First-principles data

With r²SCAN+rVV10, we obtain for ZnCdMg$_2$O$_4$ (Cm, #8) (remark: doubtful: it includes the strain energy of another functional's geometry) a heat of formation of -2.13 eV atom⁻¹.

With PET-OMat-S (machine-learned potential), we obtain for In$_3$FeSc$_3$Ge$_2$ (P$\bar{6}$2m, #189) (remark: without LO-TO splitting) a highest phonon wavenumber at q = 0 (without LO–TO splitting) of 250 cm⁻¹.